Simulation summary

revPBE run on CuGaSeTe (space group I212121), +3% biaxial strain parallel to (001) finished: strain energy per atom = 9.050 meV per atom, average in-plane normal stress (+ tensile, − compressive) = 1.812 GPa
PET-OMAD-S (machine-learned potential) run on V5B2Si (space group I4/mcm), -1% uniaxial strain along [110] finished: strain energy per atom = 1.300 meV per atom, applied uniaxial stress (σ > 0 for tension) = -3.846 GPa
EAM (force field) run on FeAu7 (space group I4/mmm), +1% [110] uniaxial strain finished: strain energy per atom = 0.313 meV per atom, applied uniaxial stress (σ > 0 for tension) = 0.631 GPa
GGA-PBEsol run on Si2N2O (disilicon dinitride oxide) (space group Cmc21), +3.6% biaxial strain parallel to (010) finished: strain energy per atom = 32.44 meV per atom, average in-plane normal stress (+ tensile, − compressive) = 12.17 GPa
PBE+D3(BJ) run on trigonal selenium (space group P3221), +0.8% [11-20] uniaxial strain finished: strain energy per atom = 0.104 meV per atom, applied uniaxial stress (σ > 0 for tension) = 0.181 GPa
PET-OMat-S (machine-learned potential) run on cubic perovskite barium titanate, uniaxial strain ∥ [110]: -3.6%, transverse dimensions constant finished: strain energy per atom = 17.62 meV per atom, applied uniaxial stress (σ > 0 for tension) = -12.48 GPa
MACE-MPA-0+D3(BJ) (machine-learned potential) run on RuNiSi2 (space group P21), +0.8% uniaxial strain along [001] finished: strain energy per atom = 0.515 meV per atom, applied uniaxial stress (σ > 0 for tension) = 1.746 GPa
GGA-PBEsol run on Al3PAsSb (space group P3m1), under +2.25% shear between [0001] and [11-20] finished: strain energy per atom = 1.194 meV per atom, shear stress component = 0.707 GPa